{"compound": "Sb-for-Si substitution at an undercoordinated Si site (three Si–N back bonds, one dangling bond) near the interface in SiO2-capped Si3N4", "system": "within non-crystalline Si3N4, 6.8 Å from interface no. 1", "method": "r2SCAN", "remark": "one site in one model; a metastable level in HSE06; the same calculation in HSE06 missed its lab check", "transition level above valence band of amorphous Si3N4 (0/-1) [eV]": 2.32}
{"compound": "a-Al2O3/a-Si3N4 interface with a nearby nitrogen vacancy", "system": "at a depth of 0.2 Å in amorphous Si3N4 from interface 2, with 2 Al and 2 Si nearest neighbors", "method": "HSE06", "remark": "one site in one model; this method missed its lab check", "transition level above valence band of amorphous Si3N4 (0/-1) [eV]": 2.22, "transition level below conduction band of amorphous Si3N4 (0/-1) [eV]": 2.22, "transition level above valence band of amorphous Al2O3 (0/-1) [eV]": 4.36, "transition level below conduction band of amorphous Al2O3 (0/-1) [eV]": 1.08}
{"compound": "vacant N site near the interface of Si3N4 on both polar faces of GaN", "system": "Si3N4/GaN interface #1 (Ga-polar, (0001)), 1.5 Å on the amorphous Si3N4 side, bonded to 1Ga+2Si", "method": "HSE06", "remark": "one site in one model; a metastable level; the defect moves or rebonds away from this site; this method missed its lab check", "transition level above valence band of amorphous Si3N4 (0/-1) [eV]": 1.55, "transition level below conduction band of amorphous Si3N4 (0/-1) [eV]": 2.90}
{"compound": "interstitial H near the Si3N4/Si(001) interface", "system": "0.2 Å deep in the Si from interface 2, bonds to 1 N at charge +1 vs. 1 Si at charge -1", "method": "HSE06", "remark": "one site in one model; one charge is only metastable; includes a wider rearrangement of the stack; its depth differs with its charge; this method missed its lab check", "transition level above valence band of amorphous Si3N4 (+1/-1) [eV]": 3.10, "transition level below conduction band of amorphous Si3N4 (+1/-1) [eV]": 1.34}